Calculations on Sn substituting for Si in beta-silicon carbide (neutral point defects, number density 1·10²⁰ cm⁻³) with PBEsol (partly with r²SCAN force constants) + T-matrix and Boltzmann transport (remark: the same calculation in r2SCAN missed its lab check; from a small supercell, whose images affect the defect strongly) yield a mean phonon-defect scattering rate (2 THz) of 1.3 ns⁻¹, a mean phonon-defect scattering rate (3 THz) of 14 ns⁻¹, a mean phonon-defect scattering rate (4 THz) of 240 ns⁻¹, a mean phonon-defect scattering rate (6 THz) of 120 ns⁻¹, a mean phonon-defect scattering rate (8 THz) of 72 ns⁻¹ and a mean phonon-defect scattering rate (12 THz) of 63 ns⁻¹.